compound, method, remark, result
the reaction Mo(CH3NCH2)(N(CH3)2)3* → Mo(N(CH3)2)3* + CH3NCH2* on Mo(111), harmonic transition-state theory on rev-vdW-DF2, this method missed its lab check on barriers, "log10(kf/s⁻¹) at 200 °C 12.4; log10(kf/s⁻¹) at 300 °C 12.5; log10(kf/s⁻¹) at 400 °C 12.5; log10 of the reverse rate constant in s⁻¹ at 300 °C, per site at unit coverages -9.2"
NbCl2_ads → NbCl_ads + Cl_ads on silicon-terminated NbSi2(10-12), harmonic transition-state theory on rev-vdW-DF2, this method missed its lab check on barriers; the surface itself rearranges; the saddle has no imaginary mode on a rigid slab, log10(kf/s⁻¹) at 200 °C 9.9; log10(kf/s⁻¹) at 300 °C 10.5; log10(kf/s⁻¹) at 400 °C 11.0
surface reaction AlH(CH3)2F* + RuF4* ⟶ Ru(CH3)F4* + AlH(CH3)F* on the Al-terminated RuAl(100) slab, harmonic transition-state theory on RPBE//rev-vdW-DF2, "the barrier may be too low, as DFT didn't follow the whole path", "log10 of the forward rate constant in s⁻¹ at 200 °C, per site at unit coverages -3.2; log10 of the forward rate constant in s⁻¹ at 300 °C, per site at unit coverages -0.4; log10 of the forward rate constant in s⁻¹ at 400 °C, per site at unit coverages 1.5; log10 of the reverse rate constant in s⁻¹ at 300 °C, per site at unit coverages -0.1"
dissociation of adsorbed CH2NH into adsorbed CH2N and H on Si/Ti-terminated C54 TiSi2(131) (a < b < c setting), harmonic transition-state theory on optB88-vdW//rev-vdW-DF2, the same calculation in rev-vdW-DF2 missed its lab check on barriers, "log10(kf/s⁻¹) at 200 °C -0.2; log10(kf/s⁻¹) at 300 °C 2.2; log10(kf/s⁻¹) at 400 °C 3.9; log10 of the reverse rate constant in s⁻¹ at 300 °C, per site at unit coverages -1.9; log10 of the reaction probability per gas-surface collision at 300 °C 0.0"
hydrogen transfer from adsorbed SiH3N(C(CH3)(NCH3))(CH3) to the Si-terminated (111) face of NiSi2 (forming SiH2N(C(CH3)(NCH3))(CH3)* + H*), harmonic transition-state theory on rev-vdW-DF2, this method missed its lab check on barriers; it probably has a faster way to split, "log10(kf/s⁻¹) at 200 °C 11.6; log10(kf/s⁻¹) at 300 °C 11.8; log10(kf/s⁻¹) at 400 °C 12.0; log10 of the reverse rate constant in s⁻¹ at 300 °C, per site at unit coverages 5.1; log10 of the reaction probability per gas-surface collision at 300 °C 0.0"
"H transfer to the surface, SiH3OC(CH3)(CHC(CH3)(O))* → SiH2OC(CH3)(CHC(CH3)(O))* + H*, on Rh(211)", harmonic transition-state theory on rev-vdW-DF2, "this method missed its lab check on barriers; a lower, chelated state may have been missed; it probably has a faster way to split; the saddle is mainly another motion than the bond's breaking", log10(kf/s⁻¹) at 200 °C 11.9; log10(kf/s⁻¹) at 300 °C 12.0; log10(kf/s⁻¹) at 400 °C 12.2
reaction Mo(N(CH3)2)3* → Mo(N(CH3)2)2* + N(CH3)2* on Si-terminated tetragonal MoSi2(112), harmonic transition-state theory on r2SCAN+rVV10//rev-vdW-DF2, "the same calculation in rev-vdW-DF2 missed its lab check on barriers; the surface itself rearranges; the barrier may be too low, as DFT didn't follow the whole path", "log10(kf/s⁻¹) at 200 °C 5.4; log10(kf/s⁻¹) at 300 °C 6.8; log10(kf/s⁻¹) at 400 °C 7.8; log10 of the reverse rate constant in s⁻¹ at 300 °C, per site at unit coverages -4.6"
reaction CH3C(CH)NC* + O* → CH3C(C)NC* + OH* on the Ni(111) surface, harmonic transition-state theory on RPBE//rev-vdW-DF2, -, "log10 of the forward rate constant in s⁻¹ at 200 °C, per site at unit coverages 1.5; log10 of the forward rate constant in s⁻¹ at 300 °C, per site at unit coverages 3.6; log10 of the forward rate constant in s⁻¹ at 400 °C, per site at unit coverages 5.1; log10 of the reverse rate constant in s⁻¹ at 300 °C, per site at unit coverages 3.4"